Simulation summary

Calculations on Ca3NiN in Cmcm, no. 63 with r2SCAN yield a formation energy of -0.4 eV/atom.